DFT results

[DD-PBE0 on HSE06 geometries] wurtzite AlN [P63mc], Fe on Al's site, charge -1, spin 2, about Cs symmetry: summed spin population Σρ(Al) = 0.09 electrons, summed spin population Σρ(Fe) = 3.61 electrons, summed spin population Σρ(N) = 0.30 electrons
[PBEsol on HSE06 geometries] alpha-alumina [#167], C–La complex (CAl–LaAl), charge +2, spin 1/2, about C1 symmetry: summed spin population Σρ(Al) = 0.01 electrons, summed spin population Σρ(C) = 0.00 electrons, summed spin population Σρ(La) = 0.05 electrons, summed spin population Σρ(O) = 0.94 electrons